DFT results

| formula | symmetry | case | theory | result |
|---|---|---|---|---|
| Ra4PdPt4Cd | C2/m | - | DFT (r2SCAN) | logarithmic average phonon frequency ω_log in r2SCAN 6.6 meV; electron–phonon coupling constant times mean square phonon energy in r2SCAN 9 meV² |
| Ag2ZnSnS4 | I-42m | (112) surface | r²SCAN+rVV10 | surface energy σ 0.64 J/m² |
| Mg2Sb3Sr2 | C2/m | - | derived from AMSET without the carriers' screening of phonons (r²SCAN's bands fitted to HSE06's, with spin-orbit coupling), and from the phonons' Boltzmann equation (r²SCAN+rVV10) | zT_max (n-type, 300 K, calculated κ_lat) 0.08 |
| AgPSr | P6_3/mmc | - | r²SCAN+rVV10 | shear modulus G 42 GPa; E-modulus 103 GPa |
| HfPo | P4/nmm | (001) surface | r²SCAN+D4 | surface energy σ 0.17 J/m² |
| rock-salt strontium telluride | Fm-3m | - | r²SCAN+rVV10 | lattice contribution to the thermal conductivity at 300 K, maximized over direction (Boltzmann equation, r2SCAN functional) 11.19 W/(m·K) |
| BaCsP | P4/nmm | element: Ba | r²SCAN+rVV10 | vdW-corrected r2SCAN ω_min over optical modes at Γ and cell-doubling modes -5 cm⁻¹ |
| Mg31ZnO32 | Pm-3m | - | DFT (r2SCAN) | ΔHf -2.93 eV per atom |